We ran TASK on r²SCAN geometries on SnO2 (P42/mnm) with Mn on 4.17% of the Sn sites (1.1×10²¹ cm⁻³) (periodic array of neutral dopants, at the undoped r2SCAN lattice, no spin-orbit coupling) (remark: not checked against measurements; one dopant per cell can't show mixed charge states) and found that its number of free carriers per dopant atom in the host bands is 0.00.

We ran r²SCAN with HSE06 band edges on a K atom occupying an Y lattice site (K_Y) in Y3Al5O12 garnet (optimal growth conditions for doping, K at -2.39 eV and Y at -8.37 eV on a chemical-potential scale where the pure elements are 0) (remark: not checked against measurements) and found that its E_form at the VBM (q = -2) is 7.75 eV and its defect formation energy with EF halfway between the VBM and CBM is 1.50 eV.